r²SCAN predicts that a germanium monovacancy near the interface of GeO2 with the (001) face of germanium (7.9 Å into the Ge from interface 1, Ge coordination 4) (remark: one site in one model; a nearby site is lower; a lower state of another sort isn't counted; not converged with the cell's size; the same calculation in HSE06 missed its lab check) has an effective correlation energy U_eff at charge state -3 of 0.24 eV.
r2SCAN with HSE06 band edges + a polaron self-interaction correction gives Zr on In's site in InAlP2 in P-4m2 (in the growth that favours it most, with chemical potentials relative to the elements of -2.99 eV for Zr and -0.62 eV for In) (remark: not checked against measurements) a ΔEf(q = 0) with the Fermi energy at the VBM of 2.44 eV.
harmonic transition-state theory on RPBE//rev-vdW-DF2 gives the dissociation of adsorbed PtI into adsorbed Pt and I on Pt(111) a lg(k_fwd/s⁻¹) at 200 °C of 7.2, a lg(k_fwd/s⁻¹) at 300 °C of 8.1, a lg(k_fwd/s⁻¹) at 400 °C of 8.7 and a log10 kb (s⁻¹ per site, unit coverages) at 300 °C of 10.3.
HSE06 ΔSCF on r2SCAN geometries predicts that the (Be_Ga + As_Ga) complex in GaAs (charge -1, atom: As with 1 Be at 2.29 Å and 3 Ga at 2.45 Å, 2.3 Å from the defect) (remark: such values missed their lab check; one k-point can split like atoms by about 0.3 eV) has a change in arsenic 3d binding energy from its perfect-crystal value of -0.44 eV.
harmonic transition-state theory on rev-vdW-DF2 predicts that the reaction Ti(N(CH3)2)3(Cp)* → Ti(N(CH3)2)2(Cp)* + N(CH3)2* on Si-terminated C54-TiSi2(111) precovered with 13.2 H per nm² (cell cross-section 1.82 nm^2) (remark: this method missed its lab check on clean surfaces' barriers; the surface itself rearranges; counts from the reactant's rearranged layer; the top may be too high, as its layer is in a higher form than the reactant's; the search may have missed a lower arrangement of the layer; may include a further rebuilding of the surface; may be too fast, as any rise to the separated fragments isn't counted) has a decadic logarithm of the reactive sticking coefficient at 300 °C in the absence of blocking by the layer of -10.4.
rev-vdW-DF2 predicts that the band of the bend of OH bonded to Si (mixed with the antisymmetric Al-O stretch of OH bonded to Al; the lower in wavenumber of 2 such; one mode per cell) at the reacting site before the step Al-O-H* + Hf(NMe2)4 → Al-O-Hf(NMe2)3* + HNMe2 (earlier: AlMe3 monomer binds at O-H and loses Me as CH4, then H2O replaces the grafted group's Me with OH, releasing CH4 (twice)) on α-cristobalite SiO2(101) with 4.9 single silanols per nm² (1.6 nm² cell) (remark: such values missed their lab check in r2SCAN+rVV10; less sure, as it couples to atoms that were held) has a harmonic frequency ω of 818 cm-1.
HISS gives the (H_i + Zn_Al) complex in AlN (spin state with total moment 1 μB for defect charge +1 and 0 μB for defect charge 0) (remark: such values missed their lab check) a full width at half maximum of the emission band at 0 K for electron capture at charge +1 of 0.56 eV.
TASK gives a C dangling bond (backed by three C, a C on a Si site of the top layer) with added SH near the interface of SiO2 on the polar faces of 4H-SiC (model 4) (1.1 Å into the 4H-SiC from interface 1, the Si face, (0001), of 4H-SiC against SiO2) (remark: one site in one model; shallow levels aren't counted; a lower structure may be missing; its depth differs with its charge) a stable charge state across the 4H-SiC band gap of 0.00 e.